First-principles data

Q: What does r2SCAN+U give for Fr2NiF4 in I4/mmm?
A: The spacing between the uppermost valence band and the next one of like spin is 0.00 eV.

Q: What does r2SCAN give for Gd3BiRu4O14 in R-3m, #166?
A: The spacing between the uppermost valence band and the next one of like spin is 0.01 eV.